| compound | case | theory | remark | result |
|---|---|---|---|---|
| amorphous In-Ga-Zn oxide (In:Ga:Zn = 3:2:1) | O atom (bonded to 3 In and 1 Ga; 2.34 Å from the defect) at interstitial H (charge -1; as H on metal; nearest metals In at 1.8 Å, In at 1.9 Å, In at 2.7 Å, In at 3.0 Å and Zn at 3.2 Å) | LAK on r2SCAN geometries | such values missed their lab check; a learned potential made the glass; usually not the lowest form at this charge | ¹⁷O C_Q 2.61 MHz |
| Ga2O3 with an amorphous structure | O atom (bonded to 3 Ga at 1.86 to 1.97 Å), defect-free, quenched sample 7 | LAK on r2SCAN geometries | such values missed their lab check; a learned potential made the glass | ¹⁷O C_Q 6.13 MHz |
| In-Zn-O in the amorphous phase (In:Zn at. ratio 2:1) | O atom (bonded to 3 In and 1 Zn; 2.68 Å from the defect) at an O vacancy (charge 0; the missing O was bonded to 1 In and 3 Zn; nearest metals Zn at 1.9 Å, In at 2.2 Å, Zn at 2.3 Å, Zn at 2.3 Å and In at 3.3 Å) | r2SCAN meta-GGA | such values missed their lab check; a learned potential made the glass; includes a lasting rearrangement of the glass | ¹⁷O C_Q 1.38 MHz; ηQ 0.86 |
| amorphous phase of In-Ga-Zn-O with 2:1:1 cation stoichiometry | O atom (bonded to 1 Ga and 2 Zn; 3.41 Å from the defect) at interstitial H (charge +1; as a hydroxyl; nearest metals Zn at 2.6 Å, In at 2.7 Å, In at 3.0 Å, In at 3.0 Å and In at 3.0 Å) | r2SCAN meta-GGA | such values missed their lab check; a learned potential made the glass; includes a lasting rearrangement of the glass | ¹⁷O C_Q 5.24 MHz; ηQ 0.39 |
| amorphous Ga-Zn oxide (Ga:Zn = 2:1) | O atom (bonded to 2 Ga and 2 Zn; 2.44 Å from the defect) at an O vacancy holding two H (charge 0; as two H on metals; the missing O was bonded to 2 Ga and 2 Zn; nearest metals Ga at 2.2 Å, Ga at 2.4 Å, Zn at 2.5 Å, Zn at 2.6 Å and Ga at 3.6 Å) | r2SCAN meta-GGA | such values missed their lab check; a learned potential made the glass | ¹⁷O C_Q -2.67 MHz; ηQ 0.23 |
| amorphous phase of In-Ga-Zn-O with 1:1:4 cation stoichiometry | O atom (bonded to 2 In and 2 Zn; 3.83 Å from the defect) at an O vacancy (charge +2; the missing O was bonded to 1 In, 1 Ga and 2 Zn; nearest metals Zn at 2.1 Å, Zn at 2.3 Å, Ga at 2.3 Å, In at 2.6 Å and Ga at 2.9 Å) | r2SCAN meta-GGA | such values missed their lab check; a learned potential made the glass | ¹⁷O C_Q -2.10 MHz; ηQ 0.30 |
| In-Ga-O in the amorphous phase (In:Ga at. ratio 2:1) | O atom (bonded to 2 In and 1 Ga; 1.87 Å from the defect) at interstitial H (charge -1; as a hydroxyl; nearest metals In at 2.5 Å, Ga at 2.6 Å, In at 2.6 Å, In at 2.7 Å and In at 3.3 Å) | HSE06 on r2SCAN geometries | such values missed their lab check; a learned potential made the glass; metals trap two of the electrons, and in HSE06 such forms are almost never as stable as charge +1 | ¹⁷O C_Q 5.41 MHz |
| In-Ga-O in the amorphous phase (In:Ga at. ratio 1:2) | O atom (bonded to 2 In and 2 Ga at 1.96 to 2.42 Å), defect-free, quenched sample 8 | r2SCAN with semicore states | such values missed their lab check; a learned potential made the glass | ¹⁷O C_Q 2.97 MHz |